Calculated properties

cubic Ba4Pa3VO12 in Im-3m | r²SCAN | occupation n_3d per V atom 3.4 | E_F-referenced center of mass of the occupied V 3d partial DOS -1.47 eV | occupation n_2p per O atom 4.8 | E_F-referenced center of mass of the occupied O 2p partial DOS -5.53 eV
monoclinic MnPd8As2 in Cm | r²SCAN | occupation n_4p per As atom 3.4 | E_F-referenced center of mass of the occupied As 4p partial DOS -4.96 eV
rhombohedral CoSc2SnO6 in R3 | r2SCAN+U | occupation n_3d per Co atom 7.2 | mean energy of the filled cobalt 3d states measured from the valence band edge -2.30 eV | occupation n_3d per Sc atom 1.2 | mean energy of the filled scandium 3d states measured from the valence band edge -3.10 eV | occupation n_5s per Sn atom 0.6 | mean energy of the filled tin 5s states measured from the valence band edge -6.74 eV
cubic Bi2Fe2O7 in Fd-3m | r2SCAN+U | occupation n_2p per O atom 5.0 | E_F-referenced center of mass of the occupied O 2p partial DOS -2.92 eV